LDA predicts that MgHgZn<sub>2</sub>Te<sub>4</sub> (space group R3m, no. 160) has an electron band mass of 0.06 m_0.
LDA gives K2GaH5 (space group P4/mmm) (on the lattice of K2AlH5) (remark: doubtful: the gap is so narrow that the bands may be crossed or inverted) a calculated E<sub>g</sub> of 0.13 eV.